GGA-PBE run on YH2F (P4/mmm) finished: average electron effective mass = 0.80 m0
DFT-LDA run on Ge1 N8 Si5 (Pm), ε_biax = -2.25% in the (100) plane finished: average electron effective mass = 0.89 m0
SCAN run on BaTi2SnO6 (P4/mmm) (remark: doubtful) finished: average electron effective mass = 0.67 m0
r²SCAN run on cubic strontium zirconate (Pm3̄m) finished: average electron effective mass = 0.51 m0
GGA-PBE run on Li2HfWO6 (R3), +4.5% shear strain between [0001] and [1-100] (remark: doubtful) finished: average electron effective mass = 1.13 m0
revPBE run on Ag1 Au3 O2 (R3̄m), ε_biax = -0.75% in the (0001) plane finished: average electron effective mass = 0.92 m0
GGA-PBE run on CuBiS2 (Pnma), +1.2% biaxial strain in the (001) plane finished: average electron effective mass = 0.39 m0
rev-vdW-DF2 run on Al2 Ga1 In3 N6 (Cm), biaxially strained by +2.4% in the (001) plane, cell otherwise fixed finished: average electron effective mass = 0.11 m0
GGA-PBEsol run on Cd1 O4 Zn3 (P4̄3m) (remark: doubtful: the gap is so narrow that the bands may be inverted) finished: average electron effective mass = 0.05 m0
r²SCAN run on silver aluminum sulfide (P3m1), +2% [11̄00] uniaxial strain (remark: doubtful) finished: average electron effective mass = 0.22 m0
r²SCAN run on YScGa4N6 (Cm), -1.6% biaxial strain in the (100) plane finished: average electron effective mass = 0.71 m0
GLLB-SC run on ScAlSi2O7 (C2), +1.5% biaxial strain in the (100) plane, other dimensions held finished: average electron effective mass = 0.68 m0